When the (001) surface of AgPbAsS3 (P21/c) (10.9 Å film) is calculated with HISS+SOC, the calculated smallest direct gap is 2.330 eV.
When the (010) surface of ScBiSe3 (P21/m) (7.9 Å film) is calculated with WC, the calculated smallest direct gap is 1.385 eV.
When Bi1 N1 Sr2 Zn1 (P2_1/m, no. 11) is calculated with vdW-DF-cx (remark: doubtful: the gap is so narrow that the bands may be crossed or inverted), the calculated smallest direct gap is 0.038 eV.
When a sheet of BiSF (P3m1) (2 layers) is calculated with HSE12, the calculated smallest direct gap is 2.168 eV.